DFT results

Task: estimate the r2SCAN meta-GGA result for chalcopyrite CuGaS2 [I-42d].
Answer: D_calc 4.41 g/cm^3, energy relative to competing phases -69 meV per atom and cohesive energy 3.86 eV per atom
In experiments on it, the density is 4.35 g/cm³ (gallite, calculated from X-ray cell).

Task: estimate the isotropic Eliashberg theory in r2SCAN result for Pd4AuB [C2/c, #15].
Answer: superconducting critical temperature T_c (isotropic Migdal–Eliashberg, r2SCAN) 0.0 K

Task: estimate the r2SCAN+rVV10 result for Rb2HgGeTe4 [I-42m].
Answer: magnetic moment per atom 0.00 μ_B/atom

Task: estimate the PBEsol, with HSE06's band energies result for Cu2InAlO4 [P-3m1, #164].
Answer: acoustic-phonon contribution to the hole resistivity, to the nearest 5% 5 %, hole transport lifetime τ_tr 19 fs, hole mobility parallel to the c axis of a uniaxial crystal 3 cm² V⁻¹ s⁻¹, mobility of holes along the most favourable axis, computed using full matrix elements 17 cm² V⁻¹ s⁻¹, abs(S) at n_h = 10¹⁸ cm⁻³ (same model) 710 μV K⁻¹ and hole DOS effective mass from the HSE06 band structure 9.33 mₑ

Q: What does r2SCAN+rVV10 give for Sc2SbS [R-3m, #166]?
A: The E_form is -1.58 eV per atom.

Task: estimate the HSE06 hybrid DFT result for MgIn2O4 (magnesium indium oxide) [Pnma, #62].
Answer: calculated band gap E_g 3.00 eV

Q: What does r2SCAN+rVV10 give for the (112) surface of Ta5W3 [P4/mmm]?
A: The work function Φ is 4.27 eV.

Task: estimate the r2SCAN+rVV10 result for La2ZnPtO6 [P2_1/c, #14].
Answer: average volume per atom 12.5 Å3/atom